Calculated properties

* Mg2FeV3O11 (P-1): r2SCAN+U average QTAIM atomic volume of Mg 4.9 Å³, average QTAIM atomic volume of Fe 8.1 Å³, average QTAIM atomic volume of V 7.2 Å³, average QTAIM atomic volume of O 15.1 Å³
* O₁₁P₂Re₂ (Pnma): r2SCAN average QTAIM atomic volume of Re 9.6 Å³, average QTAIM atomic volume of P 2.7 Å³, average QTAIM atomic volume of O 15.2 Å³
* Al₇Se₁₀ (R32): r2SCAN+rVV10 average QTAIM atomic volume of Al 6.6 Å³, average QTAIM atomic volume of Se 37.9 Å³
* gold monosulfide (C2/m): r2SCAN+rVV10 average QTAIM atomic volume of Au 22.5 Å³, average QTAIM atomic volume of S 20.6 Å³
* NiPu₂S₄Tl (Cmcm): r2SCAN average QTAIM atomic volume of Tl 29.4 Å³, average QTAIM atomic volume of Ni 12.9 Å³, average QTAIM atomic volume of Pu 20.3 Å³, average QTAIM atomic volume of S 26.4 Å³
* IrIn5 (I4/mcm): r2SCAN average QTAIM atomic volume of Ir 23.6 Å³, average QTAIM atomic volume of In 22.4 Å³
* Co5Ir3 (Cmmm): r2SCAN average QTAIM atomic volume of Co 10.1 Å³, average QTAIM atomic volume of Ir 16.5 Å³
* AgBa₃Pd₈ (R3m): r2SCAN average QTAIM atomic volume of Ba 22.6 Å³, average QTAIM atomic volume of Pd 19.8 Å³, average QTAIM atomic volume of Ag 20.4 Å³